At the r²SCAN+rVV10 level, the (101) face of In3Y6O2 (I4/mmm, #139) (13.7 Å film) shows a surface energy of 1.19 J/m².